First-principles data

TaO(PO4) (P41); r²SCAN; calculated minimum direct energy gap 4.42 eV
orthorhombic K<sub>2</sub>PdH<sub>3</sub> (Cmcm, #63); r2SCAN+rVV10; net transport spin polarization along the majority-spin direction 0.0 %; √⟨v_F²⟩ 5.86 10⁵ m/s; minimum plasma energy ħω_p over all directions 0.69 eV; resistivity × mean free path (ρλ) 46.7 10⁻¹⁶ Ω m²; ρ<sub>0λ</sub> along the optimal transport axis 26.0 10⁻¹⁶ Ω m²; highest ρλ among the transport axes 326.1 10⁻¹⁶ Ω m²
cubic TiCu<sub>2</sub>Zn (Fm-3m, #225); PBEsol with the coupling to phonons; γ 4.69 mJ/(mol K²)
monoclinic TlGeI<sub>2</sub>Cl (Cc, #9); HSE06; calculated bandgap energy 1.31 eV
tetragonal HgBi (P4/mmm, #123), without spin polarization; r2SCAN+rVV10; theoretical density 12.46 g/cm³; cohesive energy E<sub>c</sub> 1.48 eV/atom; density of states at the Fermi energy 0.507 per eV per atom
zinc-blende copper monobromide; r²SCAN; Fröhlich polaron coupling constant α<sub>e</sub> of conduction-band electrons 0.68; Fröhlich polaron binding energy for electrons 13.4 meV; hole Fröhlich coupling constant α 1.71; binding energy of the large hole polaron 34.2 meV; ⟨ħω_LO⟩ 20 meV; ε<sub>∞</sub> (polaron model input) 5.10
YRhH4 (Cmcm); PBEsol; phonon contribution to the resistivity at T = 300 K along the best-conducting axis 12.18 uOhm cm; ratio of the largest to the smallest principal resistivity 7.10; phonon contribution to the electrical resistivity at 77 K (Ziman formula) 2.87 uOhm cm; phonon-limited TCR at 300 K 0.471 % per K; electron momentum relaxation time at 300 K (Drude model) 13.6 fs; DFT-PBEsol intraband plasma frequency 4.03 eV
cubic ScZrTc<sub>4</sub> (F-43m, #216); r²SCAN; density of states at the Fermi energy 1.099 per eV per atom
Ga2S3 (C2/c); r2SCAN+rVV10; E<sub>form</sub> -0.76 eV/atom; vs measured: Ga2S3 (Cc): formation enthalpy = -516.3 kJ/mol, or -1.07 eV/atom (298 K)
cubic yttrium platinum bismuth (YPtBi) (F-43m, #216); rev-vdW-DF2; cell volume per atom 25.1 Å³/atom
monoclinic Sn<sub>7</sub>P<sub>4</sub>Br<sub>4</sub> (C2/m, #12); r²SCAN; magnetization M 0.00 μB per atom
nantokite (copper monochloride); r2SCAN+rVV10; VB1–VB2 splitting at the VBM 0.00 eV; minimum splitting between the top two valence bands near the VBM 0.00 eV; energy separation between the CBM and the opposite-spin conduction band edge 0.00 eV; magnitude of the exchange splitting of the valence band edge 0.00 eV